HfI4 + BCl3 → HfClI3 + BCl2I TS (ligand exchange, gas phase), singlet pathway, elementary step 2 of 2 / ωB97X-D3(BJ) / B-I bond distance (bond that forms during the reaction) 2.20 Å / B-I Mayer bond order (bond formed by the reaction) 0.99